Task: estimate the r²SCAN+rVV10 result for Sr$_{3}$Sn$_{2}$O$_{7}$(100) on top of GaAs(100).
Answer: ideal work of separation 1.06 J/m2, shortest interatomic distance across the interface 1.92 angstrom and interface dipole barrier -2.72 eV